1. orthorhombic La$_{3}$As$_{2}$Se (Immm): SevenNet-0 (machine-learned potential) V/N 29.1 Å³ per atom
2. hexagonal WHf$_{3}$Se$_{8}$ (P$\bar{6}$m2), with the lattice vectors of WHf$_{3}$S$_{8}$: rVV10 lowest Γ-point phonon frequency excluding acoustic modes (imaginary reported as negative) 16.28 1/cm
3. monoclinic ordered In$_{0.5}$Ga$_{0.5}$Se (C2/c): PBEsol+D3 (remark: doubtful: it relaxed to a cell whose proportions differ from the given one's by over 8%) E$_{form}$ -0.49 eV atom⁻¹
4. rhombohedral Sr$_{2}$FeAgO$_{6}$ (R$\bar{3}$): r²SCAN+SOC magnetization M 0.37 μB per atom
5. cubic Na$_{2}$RuBr$_{6}$ (Fm$\bar{3}$m): PBEsol+SOC electronic density of states near the Fermi level (within about 0.2 eV) 0.520 states/eV per atom, maximum spin magnetic moment on a single atom 1.323 μB, highest atom-resolved orbital moment m$_{L}$ in absolute value 0.199 μB
6. rhombohedral In$_{5}$N$_{4}$P (R3m), -2.25% [0001] uniaxial strain, lateral dimensions fixed: DFT (PBEsol) (remark: without LO-TO splitting) top zone-centre optical mode 572 1/cm
7. rhombohedral Y$_{6}$BiO$_{12}$ (R$\bar{3}$), under uniaxial strain of -1.6% in the [0001] direction: HISS V/N 13.6 Å³ per atom
8. tetragonal NbTa$_{2}$W$_{3}$ (P4/mmm): OFR2 electronic density of states near the Fermi level (within about 0.2 eV) 0.757 states/eV per atom
9. orthorhombic BeHgZnS$_{3}$ (Imm2), (100) plane strained biaxially by +0.75%: DFT (PBEsol) (remark: doubtful) static dielectric constant ε$_{0}$ 13.7
10. chalcopyrite MgSiAs$_{2}$, (001) plane strained biaxially by -1.5%: B3PW91 V/N 23.3 Å³ per atom
11. Ga5Al3N7Sb (P3m1): MACE-MPA-0 (machine-learned potential) (remark: without LO-TO splitting) top zone-centre optical mode 752 1/cm
12. inverse perovskite Sc$_{3}$InN, under uniaxial strain of -2.4% in the [110] direction: DFT (LDA) electronic density of states near the Fermi level (within about 0.2 eV) 0.466 states/eV per atom